First-principles data

We ran r2SCAN+rVV10 on TaSe2 (P-1) and found that its shortest Ta–Se distance is 2.51 Å.

We ran DFT (r2SCAN) on VPd2Au (Cmcm, No. 63) and found that its shortest V–Pd distance is 2.73 Å and its shortest Pd–Au distance is 2.74 Å.